DFT results

Compound, Case, Method, Remark, "log10 θeq of the intact molecule at 250 °C, neglecting reactions"
a-TiO₂ with a surface OH coverage of 4.1 per nm², "tricarbonyl(trimethylenemethane)ruthenium adsorbed on a full inhibitor layer of (dimethylamino)trimethylsilane (bound by SiMe3(NMe2) + H* → SiC3H9* + C2H7N; 3.4 per nm²), less one molecule per cell,, A = 1.46 nm², P = 10 Pa", transition-state theory on ωB97M-V//r2SCAN+rVV10, not checked against measurements; one patch of a glass that a learned potential made; with estimated vibrations, -8.1
a-HfO₂ with a surface OH coverage of 6.7 per nm², "tetrakis(tert-butoxo)hafnium adsorbed on a full inhibitor layer of (dimethylamino)trimethylsilane (bound by SiMe3(NMe2) + H* → SiC3H9* + C2H7N; 2.5 per nm²), A = 1.19 nm², P = 10 Pa", transition-state theory on HSE06-D3(BJ)//r2SCAN+rVV10, not checked against measurements; crowded by its periodic images; one patch of a glass that a learned potential made; with estimated vibrations, -7.4
hydroxylated m-ZrO₂(-111) surface (4.5 bridging OH/nm²), "bis(ethylcyclopentadienyl)ruthenium adsorbed on a full inhibitor layer of butanal (bound by butanal + H* → C4H9O*; 3.0 per nm²), A = 1.33 nm², P = 10 Pa", transition-state theory on optB88-vdW//r2SCAN+rVV10, not checked against measurements; with estimated vibrations, -6.7
bare Cu(111), "tetrakis(dimethylamido)hafnium adsorbed on a full inhibitor layer of acetylacetone (enol) (bound by Hacac → C5H7O2* + ½ H2; 2.7 per nm²), less one molecule per cell,, 1.48 nm² cell, gas at 10 Pa", transition-state theory on r2SCAN+rVV10, "not checked against measurements; the inhibitors move aside, over an unknown barrier; with estimated vibrations", -7.1